At the r2SCAN meta-GGA level, K on Ge's site in zinc-blende GeSi (F-43m) shows a nearest-neighbour K–Si distance, charge state -1 of 2.78 Å and a K displacement from the ideal lattice site, charge state -1 of 1.40 Å. According to HSE06 on r²SCAN geometries, an O atom (neighbours Ga at 1.87 Å (which has 5 O), Ga at 1.93 Å (4 O), In at 2.15 Å (6 O); 2.85 Å from the defect) at an O vacancy (charge +1; the missing O was bonded to 1 In, 2 Ga and 1 Zn; nearest metals Ga at 1.8 Å, In at 2.3 Å, Zn at 2.7 Å, Ga at 2.8 Å and Zn at 3.2 Å) in amorphous In-Ga-Zn oxide (In:Ga:Zn = 1:4:1) (remark: a learned potential made the glass; this form is never the stable one in HSE06) has a s-like net spin within the atom's PAW radius of 0.009 electrons and a p-electron spin moment of the atom within its PAW sphere of 0.041 electrons. At the RPBE//r²SCAN+rVV10 level, the reaction RuCp2 → C10H9Ru* + H* (by C-H scission, on the surface's metal atoms; RuCp2 = bis(cyclopentadienyl)ruthenium) on clean (100) surface of TiN (simulation cell cross-section 1.16 nm²) (remark: not checked against measurements; a structure isn't fully relaxed) shows an energy change of reaction from isolated reactants to adsorbed products of 2.10 eV. According to r²SCAN ΔSCF on r²SCAN+rVV10 geometries, an N atom (in C6H19GaN3; bonded to 2 C and Ga) of reacted Ga(NMe2)3 (turned into C6H19GaN3 (with H from the slab, on O)) on hydroxylated α-cristobalite SiO2(101) (single silanols, 4.9 OH/nm²) (at a coverage of 0.61/nm²) (remark: its lab check passed, but had no case like this; other products may be lower) has an EB(N 1s) (adsorbate-free surface E_vac = 0, calibrated to one experimental line) of 403.54 eV. At the rev-vdW-DF2 level, the reaction PF* → F* + P* on Al/Co-terminated CoAl(110) (remark: this method missed its lab check; the saddle is mainly another motion than the bond's breaking) shows a reaction barrier measured from the adsorbed reactant of 0.16 eV. According to r²SCAN+rVV10, a surface N atom (bonded to 2 H and Si, and to Si of the adsorbate; donating an H bond to N; level with the adsorbate-free surface's top heavy atom) beside intact adsorbed SiH2Cl2 on dimerized Si(100) (2×1) fully covered by NH2/H pairs, one per dimer, with the NH2 groups in line along one side of the row (at a coverage of 0.85/nm²) (remark: at best metastable, as a reacted form is lower) has a shortest N–H bond of 1.02 Å, a maximum N–H bond length of 1.03 Å, a bond length d(N-Si) of 1.82 Å, a nitrogen–silicon bond distance to the adsorbate of 2.11 Å and a length of the hydrogen bond donated to nitrogen, measured between H and the acceptor of 2.22 Å. According to PBE0-D3(BJ)//ωB97X-D3(BJ), gaseous CFI (name: fluoroiodomethylene) (remark: not checked against measurements) has an EA (vertical) of 1.27 eV, an adiabatic electron affinity of 1.69 eV and a vertical detachment energy of the anion of 2.20 eV. According to HSE06 on r²SCAN geometries, an O atom (bonded to 2 Ga and 2 Zn; 3.98 Å from the defect) at an O vacancy (charge 0; the missing O was bonded to 2 In, 1 Ga and 1 Zn; nearest metals In at 1.9 Å, Zn at 2.0 Å, Ga at 2.0 Å, In at 2.1 Å and Zn at 3.3 Å) in a-InGaZnO4 (remark: such values missed their lab check; a learned potential made the glass; the sign means little, as η is near 1) has a C_Q(¹⁷O) of -2.97 MHz. According to HSE06 on r²SCAN+rVV10 geometries, Y- and Ta-codoped o-ZrO2 (Pca2₁), Y at 6.25% and Ta at 6.25% of the cation sublattice ((001) epitaxial film, biaxial strain of +2%, alloy modelled by one Zr28Y2Ta2O64 SQS, spatially uniform switching where the spacer layers turn polar and the polar layers turn into spacers) (remark: not checked against measurements; the path passes a structure below both polar states; may be too low, as this method's own top may lie elsewhere) has a ferroelectric switching energy barrier of 0.3 meV per formula unit. At the transition-state theory on rev-vdW-DF2//r²SCAN+rVV10 level, pentakis(dimethylamido)tantalum adsorbed on non-crystalline Al2O3 with 7.2 surface OH groups per square nanometer (simulation cell cross-section 1.11 nm²) (remark: not checked against measurements; crowded by its periodic images; includes a rearrangement of the surface; one patch of a glass that a learned potential made; the slab has a lower form) shows an Arrhenius activation energy Ea,des for desorption of the intact molecule, T = 250 °C of 1.17 eV, a common logarithm of k_des in s⁻¹ for the molecularly adsorbed species leaving intact at 150 °C of 8.2, a common logarithm of k_des in s⁻¹ for the molecularly adsorbed species leaving intact at 250 °C of 10.9 and a common logarithm of k_des in s⁻¹ for the molecularly adsorbed species leaving intact at 350 °C of 12.7. At the optB88-vdW//rev-vdW-DF2 level, the reaction Mo(PhEt)* → Mo* + PhEt* on Mo(321) (PhEt: ethylbenzene) (remark: the same calculation in rev-vdW-DF2 missed its lab check; the barrier may be too low, as DFT didn't follow the whole path) shows a reaction barrier measured from the adsorbed reactant of 0.81 eV. At the PBEsol ΔSCF on r²SCAN+rVV10 geometries level, a C atom (bonded to 3 H and Si; one of 3 alike) of intact adsorbed SiMe3(NMe2) on W(110) (clean surface) (at a coverage of 0.88/nm²) (remark: its lab check passed, but had no case like this; the hole is probably overscreened in this small cell; a charge-transfer final state, so the main line may lie higher) shows a C 1s core-level binding energy (CLBE, Fermi-level reference, aligned to one measured peak) of 285.11 eV. According to r²SCAN+rVV10, Al0.75Sc0.25N, layered hexagonal, buckling suppressed by constraint, Si dopant on 12.5% and compensating V_cation on 4.17% of cation sites (cell and ions relaxed to zero stress, single Al28Sc12Si6N48 SQS cell) (remark: not checked against measurements) has an energy above the wurtzite phase of 163.9 meV per formula unit. At the scalar-relativistic LDA level, an isolated Kr⁰–Nb⁰ atom pair (lowest state found, E(AB) − E(A) − E(B)) (remark: not checked against measurements) shows an E_int at R = 1.3 Å of 56.85 eV, an E_int at R = 1.4 Å of 38.21 eV, an E_int at R = 1.5 Å of 25.61 eV, an E_int at R = 1.6 Å of 17.13 eV, an E_int at R = 1.8 Å of 7.385 eV and an E_int at R = 2 Å of 2.751 eV. At the RPBE level, diffusion of copper-site nickel via copper vacancies in fcc copper (path: the lowest for long-range travel) (remark: a rival form or path lies close; the same calculation in PBEsol missed its lab check) shows a migration volume ΔVm = ∂Em/∂P of 1.9 Å³, a strain derivative of the migration barrier for biaxial strain in the (111) plane (tensile positive), minimum over orientations of -21 meV/%, a strain derivative of the migration barrier for biaxial strain in the (111) plane (tensile positive), maximum over orientations of -18 meV/%, a minimum strain derivative of the migration barrier over orientations, uniaxial stress along [100] (tensile strain positive) of -57 meV/% and an upper limit over orientations of the slope of hopping barrier versus tensile strain, uniaxial loading along [100] of 25 meV/%. At the RPBE level, a Rh monomer on a pseudomorphic Ru monolayer supported on Rh(111) (remark: the same calculation in r2SCAN+rVV10 missed its lab check on metal adatoms; the added element's arrangement is assumed) shows an E_ads (vs. isolated atom, negative = bound) of -4.601 eV. At the DFT-LDA level, a (100) superlattice of rutile TiO2 and SiO2 (7 and 1 cation planes in turn, stress-free, space group P2/m, the ideal rutile cell's axes) (remark: not checked against measurements) shows a unit-cell dimension a of 4.528 Å, a lattice constant b of 4.492 Å, a unit-cell dimension c of 2.887 Å, a volume per f.u. of 29.36 Å³ and a maximum angular distortion of the unit cell from 90° of 0.3 deg. At the HSE06 on r²SCAN geometries level, a Zn atom (bonded to 4 O and 1 H; to 5 O without the defect; 1.79 Å from the defect) at an O vacancy holding one H (charge +1; as H on metal; the missing O was bonded to 4 Zn; nearest metals Zn at 1.9 Å, Zn at 2.1 Å, Zn at 2.4 Å, Zn at 2.8 Å and Zn at 2.9 Å) in a-InGaZnO (In:Ga:Zn = 1:1:4) (remark: such values missed their lab check; a learned potential made the glass) shows a ⁶⁷Zn quadrupolar coupling constant C_Q of -9.3 MHz. At the transition-state theory on r²SCAN+rVV10 level, the reaction H* + H* → H2(g) (recombinative desorption) at the two atoms of one dimer (Ge-H and Sn-H) on (2×1) phase of H-covered Ge(001) (periodic surface cell, 2.56 nm²) (remark: this method missed its lab check on barriers; a higher saddle may lie on the way; the surface rearranged as it relaxed) shows a common logarithm of the reaction rate constant over the barrier (s⁻¹) at T = 300 °C of -1.9, a common logarithm of the reaction rate constant over the barrier (s⁻¹) at T = 400 °C of 0.4 and a common logarithm of the reaction rate constant over the barrier (s⁻¹) at T = 500 °C of 2.1. At the DFT-LDA level, B-substituted wurtzite GaN (16.7% cation-site substitution) ((0001) thin film under -3% biaxial strain, one quasirandom Ga40B8N48 supercell) (remark: not checked against measurements) shows a piezoelectrically stiffened longitudinal sound velocity along the c axis of 8.56 km/s. According to r2SCAN meta-GGA, an O atom (bonded to 3 Ga; 2.64 Å from the defect) at interstitial H (charge -1; as H on metal; nearest metals Ga at 1.5 Å, Ga at 3.0 Å, Ga at 3.1 Å, Ga at 3.1 Å and Ga at 3.2 Å) in a-Ga2O3 (remark: such values missed their lab check; a learned potential made the glass; usually not the lowest form at this charge) has a C_Q(¹⁷O) of 6.32 MHz and an asymmetry parameter of the nuclear quadrupole interaction of 0.29. According to rev-vdW-DF2 on r²SCAN+rVV10 geometries, one Al atom on free-standing pristine monolayer InSe (remark: not checked against measurements) has a through-sheet diffusion barrier from where the atom lands of 0.92 eV. At the DFT (PBEsol) level, Y-substituted wurtzite Al0.75Sc0.25N (8.33% cation-site substitution) ((0001) film, +2% epitaxial strain, one Al32Sc12Y4N48 SQS supercell, single-domain state) (remark: not checked against measurements) shows an elastic modulus C11 of 264 GPa, an elastic modulus C12 of 133 GPa, an elastic modulus C13 of 125 GPa, an elastic modulus C33 of 163 GPa and an elastic modulus C44 of 104 GPa. According to PBEsol on rescaled r²SCAN geometries, H trapped at a vacancy of Si in RhSi (Pnma) (H next to 3 Rh) (remark: not checked against measurements) has a binding energy Eb between the vacancy and the H interstitial (zero-point vibrations omitted, positive if binding is favourable) of 1.14 eV and a H–vacancy binding energy (relative to interstitial H, positive for attraction, with r2SCAN ZPE correction) of 1.14 eV.